| Formula | Symmetry | Case | Theory | Remark | E_f [eV] |
|---|---|---|---|---|---|
| Y4Rh3Bi8 | P-4m2 | neutral Y-on-Bi antisite (site 2 of 4), 30-atom cell, from the pure elements | GGA-PBEsol | doubtful | -0.14 |
| Mg4Zn3 | R-3, No. 148 | neutral Mg vacancy (V(Mg)) (next to 2 Mg and 6 Zn), 28-atom cell, Zn-rich | r2SCAN+rVV10 | - | 0.16 |
| PtPd2Te3Se3 | - | neutral Pd-on-Te antisite defect (Pd(Te)) in a sheet, 36-atom cell, from the pure elements | GGA-PBEsol | - | 1.52 |
| PdTe2 | Pnma, No. 62 | neutral Te vacancy (V(Te)) (site 2 of 2), 24-atom cell, Te-rich | HSE | doubtful: it includes the strain energy of another functional's geometry | 1.11 |
| BaYMn4P4 | P4/mmm | neutral Ba-on-Y antisite, 40-atom cell, from the pure elements | MACE-MPA-0 (machine-learned potential) | - | 2.30 |
| Pb2CdSSe2 | Imm2, No. 44 | neutral Pb vacancy (V(Pb)) (site 1 of 2), 30-atom cell, from the pure elements | r²SCAN | - | 2.22 |
| Al4NP3 | Amm2, No. 38 | neutral Al vacancy (V(Al)) (next to 4 P), 32-atom cell, from the pure elements | mBEEF | doubtful: it includes the strain energy of another functional's geometry | 4.81 |
| Ba4PbSn3O12 | Im-3m, No. 229 | neutral Li interstitial (Li(i)), 40-atom cell, from the pure elements | r2SCAN+SOC | doubtful: it includes the strain energy of another functional's geometry | -0.19 |
| Y4AsTe3 | Cmmm, No. 65 | neutral N interstitial (N(i)), 32-atom cell, from the pure elements | LDA | doubtful: it includes the strain energy of another functional's geometry | -1.76 |
| Mg2LaSi2 | P4/mmm | neutral Si-on-Mg antisite, 40-atom cell, from the pure elements | r2SCAN+SOC | doubtful: it includes the strain energy of another functional's geometry | 1.23 |
| Sr3Ga8 | P-1, No. 2 | neutral Ga vacancy (V(Ga)) (site 2 of 4), 44-atom cell, Ga-rich | r²SCAN | - | 1.98 |
| CaRh2Ge2 | P4/nmm, No. 129 | neutral Rh vacancy (V(Rh)) (5-fold site), 30-atom cell, from the pure elements | PET-OMat-S (machine-learned potential) | - | 1.41 |
| BeCdHg6Se8 | P-42m, No. 111 | neutral Se vacancy (V(Se)) (next to 1 Be), 32-atom cell, from the pure elements | HSE | doubtful: it includes the strain energy of another functional's geometry | 1.65 |
| ZrIrRhIn | I-4m2, No. 119 | neutral Rh-on-Zr antisite defect (Rh(Zr)), 32-atom cell, from the pure elements | GGA-PBEsol | - | 2.58 |
| Mg3Cd2Zn2O7 | Cm, No. 8 | neutral Cd-on-Zn antisite defect (Cd(Zn)) (site 2 of 2), 42-atom cell, from the pure elements | HSE | doubtful: it includes the strain energy of another functional's geometry | 1.21 |
| Mg3PtPd2Zn3 | P-62m | neutral Mg vacancy, 27-atom cell, from the pure elements | GGA-PBEsol | doubtful | 1.37 |